First-principles data

r2SCAN run on LaP5 (P2_1/m, No. 11) finished: rms displacement at 298 K (La, a) = 0.087 Å, rms displacement at 298 K (La, b) = 0.089 Å, rms displacement at 298 K (La, c) = 0.119 Å, rms displacement at 298 K (P, a) = 0.100 Å, rms displacement at 298 K (P, b) = 0.094 Å, rms displacement at 298 K (P, c) = 0.109 Å
r²SCAN+U run on Sr6BiFe(BO3)6 (R-3, No. 148) finished: rms displacement at 298 K (B, c) = 0.078 Å, rms displacement at 298 K (B, perpendicular to c) = 0.082 Å, rms displacement at 298 K (O, c) = 0.093 Å, rms displacement at 298 K (O, perpendicular to c) = 0.102 Å
r2SCAN run on InGaN2 (I-42d) finished: rms displacement at 298 K (In, c) = 0.070 Å, rms displacement at 298 K (In, perpendicular to c) = 0.066 Å, rms displacement at 298 K (Ga, c) = 0.064 Å, rms displacement at 298 K (Ga, perpendicular to c) = 0.063 Å, rms displacement at 298 K (N, c) = 0.071 Å, rms displacement at 298 K (N, perpendicular to c) = 0.069 Å
r²SCAN+rVV10 run on ScSbS3 (P21/m) finished: rms displacement at 298 K (S, a) = 0.098 Å, rms displacement at 298 K (S, b) = 0.096 Å, rms displacement at 298 K (S, c) = 0.106 Å
r²SCAN+rVV10 run on CdAlBiTe (R3m, No. 160) finished: rms displacement at 298 K (Te, c) = 0.116 Å, rms displacement at 298 K (Te, perpendicular to c) = 0.134 Å
r2SCAN run on KNaNdNbO5 (P4/nmm, No. 129) finished: rms displacement at 298 K (K, c) = 0.216 Å, rms displacement at 298 K (K, perpendicular to c) = 0.128 Å, rms displacement at 298 K (Na, c) = 0.093 Å, rms displacement at 298 K (Na, perpendicular to c) = 0.094 Å, rms displacement at 298 K (Nd, c) = 0.084 Å, rms displacement at 298 K (Nd, perpendicular to c) = 0.070 Å
r2SCAN run on Cu3In2(PO4)4 (P2_1/c, No. 14) finished: rms displacement at 298 K (P, a) = 0.070 Å, rms displacement at 298 K (P, b) = 0.066 Å, rms displacement at 298 K (P, c) = 0.070 Å, rms displacement at 298 K (O, a) = 0.089 Å, rms displacement at 298 K (O, b) = 0.090 Å, rms displacement at 298 K (O, c) = 0.089 Å
r2SCAN run on 1H-CaAlSi (P-6m2) finished: rms displacement at 298 K (Ca, c) = 0.094 Å, rms displacement at 298 K (Ca, perpendicular to c) = 0.102 Å, rms displacement at 298 K (Al, c) = 0.190 Å, rms displacement at 298 K (Al, perpendicular to c) = 0.079 Å, rms displacement at 298 K (Si, c) = 0.134 Å, rms displacement at 298 K (Si, perpendicular to c) = 0.078 Å
r2SCAN run on BaZn2Si2 (I4/mmm, No. 139) finished: rms displacement at 298 K (Ba, c) = 0.100 Å, rms displacement at 298 K (Ba, perpendicular to c) = 0.080 Å, rms displacement at 298 K (Zn, c) = 0.093 Å, rms displacement at 298 K (Zn, perpendicular to c) = 0.106 Å, rms displacement at 298 K (Si, c) = 0.079 Å, rms displacement at 298 K (Si, perpendicular to c) = 0.089 Å
r2SCAN run on KMgP (P4/nmm, No. 129) finished: rms displacement at 298 K (K, c) = 0.130 Å, rms displacement at 298 K (K, perpendicular to c) = 0.141 Å, rms displacement at 298 K (Mg, c) = 0.111 Å, rms displacement at 298 K (Mg, perpendicular to c) = 0.093 Å, rms displacement at 298 K (P, c) = 0.104 Å, rms displacement at 298 K (P, perpendicular to c) = 0.092 Å
r2SCAN run on V2O3(SeO4)2 (C2/c, No. 15) finished: rms displacement at 298 K (O, a) = 0.111 Å, rms displacement at 298 K (O, b) = 0.110 Å, rms displacement at 298 K (O, c) = 0.112 Å
r²SCAN+rVV10 run on BaSrMgSbP (Cmc2_1, No. 36) finished: rms displacement at 298 K (Mg, a) = 0.099 Å, rms displacement at 298 K (Mg, b) = 0.104 Å, rms displacement at 298 K (Mg, c) = 0.113 Å, rms displacement at 298 K (Sb, a) = 0.092 Å, rms displacement at 298 K (Sb, b) = 0.101 Å, rms displacement at 298 K (Sb, c) = 0.096 Å
r2SCAN run on Al4As2O9 (Pbam, No. 55) finished: rms displacement at 298 K (O, a) = 0.077 Å, rms displacement at 298 K (O, b) = 0.076 Å, rms displacement at 298 K (O, c) = 0.071 Å
r2SCAN run on Cu3AsS4 (Pmn21) finished: rms displacement at 298 K (S, a) = 0.095 Å, rms displacement at 298 K (S, b) = 0.094 Å, rms displacement at 298 K (S, c) = 0.089 Å
r2SCAN run on Ni7PdSi8 (P-1, No. 2) finished: rms displacement at 298 K (Ni, a) = 0.065 Å, rms displacement at 298 K (Ni, b) = 0.064 Å, rms displacement at 298 K (Ni, c) = 0.072 Å, rms displacement at 298 K (Pd, a) = 0.061 Å, rms displacement at 298 K (Pd, b) = 0.061 Å, rms displacement at 298 K (Pd, c) = 0.069 Å
r2SCAN run on Y3SbO7 (Cmcm, No. 63) finished: rms displacement at 298 K (O, a) = 0.091 Å, rms displacement at 298 K (O, b) = 0.082 Å, rms displacement at 298 K (O, c) = 0.074 Å